DFT results

We ran r²SCAN+rVV10 on TlSrTeI (R3m) and found that its closest Sr–Te contact distance is 3.26 Å, its closest Tl–Te contact distance is 3.30 Å and its closest Sr–I contact distance is 3.35 Å.